Computed values

With LDA, we obtain for the (101) surface of TlAlPo2 (I4/mcm) (5.4 Å film) a valence band maximum below the vacuum level of 4.7 eV.
Calculations on the (11-20) surface of Cd3ZnS2Te2 (P3m1) (6.4 Å film) with PBEsol+D3(BJ) yield a valence band maximum below the vacuum level of 5.7 eV.